Simulation summary

We ran ωB97M-V/SMD//B3LYP-D4 with no outer waters on the water-solvated [Ni(NO3)2(H2O)4] complex (octahedral, triplet, ligand bound by 2 O; ligand, in any protonation state: nitrate) and found that its Wiberg bond index (WBI) for Ni–O(ligand) is 0.17, its WBI_min(Ni–OH2) is 0.16 and its max. WBI(Ni–OH2) is 0.17. When aqueous [Ni(NO3)(H2O)5]⁺ (octahedral, triplet, ligand bound by 1 O; ligand, in any protonation state: nitrate) is calculated with ωB97M-V/SMD//B3LYP-D4 with no outer waters, the Wiberg bond index (WBI) for Ni–O(ligand) is 0.17, the WBI_min(Ni–OH2) is 0.16 and the max. WBI(Ni–OH2) is 0.17.